## WTiO$_{4}$ [Pmc2$_{1}$]
r2SCAN results
unit cell dimension a: 3.895 Å
unit-cell edge length b: 9.128 Å
unit cell dimension c: 5.461 Å